DFT results

Within r²SCAN, VIr2Pt in P4/mmm is found to have an average Bader volume per V atom of 8.7 Å^3, an average Bader volume per Ir atom of 15.9 Å^3 and an average Bader volume per Pt atom of 15.9 Å^3.